DFT results

Crystal & System & Theory & min. d(Cl–Ti), adsorbate Cl to surface Ti [angstrom] & min. d(Ti–N), adsorbate Ti to surface N [angstrom] & Largest Δd(Ti-Cl) on adsorption [angstrom] \\
\hline
TiCl$_{4}$/TiN(100), clean surface & undissociated, 0.86 molecules/nm² & r²SCAN+rVV10 & 2.50 & 1.96 & 0.211 \\